First-principles data

r2SCAN meta-GGA predicts that a B–vacancy defect pair (B_Si–Vac_O) in quartz (SiO2) (P3221) (N↑ − N↓ equivalent to 1 μB at q = 0 and 0 μB at q = -1) (remark: the pair isn't bound at some charges; one vibration describes it poorly; such values missed their lab check) has a Huang Rhys factor (charge 0, from the geometry of charge -1) of 120, an effective phonon energy (charge 0, along the 0/-1 configuration coordinate) of 22 meV, a Huang Rhys factor (charge -1, from the geometry of charge 0) of 47, an effective phonon energy (charge -1, along the 0/-1 configuration coordinate) of 30 meV and an emission width at 0 K (hole capture at charge -1) of 0.62 eV.